Simulation summary

Task: estimate the HSE06 with spin-orbit coupling where it matters, averaged at 300 K, over all directions result for Ag3SiH2I3 (P21/m) (carriers: holes).
Answer: mean hole mass in HSE06 0.81 mₑ

Q: What does HSE06 with spin-orbit coupling where it matters, averaged at 300 K, over all directions give for MgZnAl2GeTe3 (Pc) (carriers: holes)?
A: The mean hole mass in HSE06 is 0.39 mₑ.